DFT results

A neutral missing vanadium atom (Va_V) in half-Heusler VCoSb (24-atom cell) was studied in DFT (PBEsol), where its M_tot per cell equals 2.985 μB and its maximum atom-resolved spin moment equals 0.613 μB.